Simulation summary

Ni2 Si1 (Pnma), substitutional Pt impurity at the Ni site (Pt$_\text{Ni}$) (site 1 of 2), 1-in-16 replacement by r2SCAN-L => average DOS within approximately ±0.4 eV of the Fermi level 0.400 states/eV per atom
Ta4W4Mo3 (C2/m), (100) surface, 14.3 Å film by LDA (remark: doubtful: it includes the strain energy of another functional's geometry) => surface energy 3.77 J m-2
TiIrGe (Pnma) by r2SCAN => mean atomic volume 15.2 Å³ per atom
Au2 C1 N1 V4 (P-3m1) by r2SCAN-L => average DOS within approximately ±0.4 eV of the Fermi level 0.695 states/eV per atom